Compound, Symmetry, System, Theory, Lowest Γ-point phonon frequency excluding acoustic modes (imaginary reported as negative) [cm^-1]
GaYN2, P3m1, -, PET-OMAD-S (machine-learned potential), 117.3
ordered CdS0.5Se0.5, P-4m2, "+2% uniaxial strain along [100], other dimensions held", GGA-PBE, 46.62
Fe3Co2Ni7, Amm2, -, MACE-MPA-0 (machine-learned potential), 111.1
Sc3YIn2Ga3P9, P31m, -, MACE-MPA-0 (machine-learned potential), 61.44